First-principles data

non-crystalline SiO2 carrying 4.1 OH per nm² of surface, Cl atom (in C2H6ClSi; bonded to Si; accepting an H bond from O) of the adsorbed product of the step O-H* + SiMe3Cl → O-SiMe2Cl* + CH4, coverage 0.69 per nm²
functional: r²SCAN ΔSCF on r²SCAN+rVV10 geometries
remark: not checked against measurements; one small patch, and a learned potential made the glass; the surface is metastable, as it has a lower form; the product may have lower forms
core-level Cl 2p3/2 binding-energy shift (relative to Cl bonded to Si in gaseous SiMe3Cl): 0.34 eV
initial-state part of the Cl 2p3/2 shift (relative to Cl bonded to Si in gaseous SiMe3Cl): 1.14 eV
final-state (screening) part of the Cl 2p3/2 shift (relative to Cl bonded to Si in gaseous SiMe3Cl): -0.80 eV

amorphous InGaZnO4 with 6.9 OH per nm², Cl atom (bonded to Zn, and to Zn of the surface) of intact adsorbed ZnCl2, coverage 0.86 per nm²
functional: PBEsol ΔSCF on r²SCAN+rVV10 geometries
remark: not checked against measurements; one small patch, and a learned potential made the glass; the surface is metastable, as it has a lower form; a bond of the surface opens
core-level Cl 2p3/2 binding-energy shift (relative to Cl bonded to Zn in gaseous ZnCl2): -2.26 eV